Calculated properties

HSE06 + SOC run on BaTeO3 (space group P21/m), electrons finished: Seebeck coefficient at 300 K (doping 1e+18 per cm³) = -654 μV/K, Seebeck coefficient at 300 K (doping 1e+19 per cm³) = -455 μV/K, Seebeck coefficient at 300 K (doping 1e+20 per cm³) = -257 μV/K, Seebeck coefficient at 300 K (doping 1e+21 per cm³) = -67 μV/K
r2SCAN + SOC run on β′-As₂Te₃, free carriers (electrons) (remark: The undoped crystal's own electrons and holes change the coefficient by 10 μV/K or more up to 10¹⁹ per cm³ at 600 K and up to 10²⁰ at 900 K, and the second set's often at heavier doping and lower temperature too. Those values hang on the gap, and on giving electrons and holes the same relaxation time. r2SCAN usually makes a gap too narrow. In the DFT code and without spin-orbit coupling, HSE06 gives these bands a gap of 0.62 eV) finished: Seebeck coefficient at 300 K (doping 1e+18 per cm³) = -402 μV/K, Seebeck coefficient at 300 K (doping 1e+19 per cm³) = -222 μV/K, Seebeck coefficient at 300 K (doping 1e+20 per cm³) = -97 μV/K, Seebeck coefficient at 300 K (doping 1e+21 per cm³) = -40 μV/K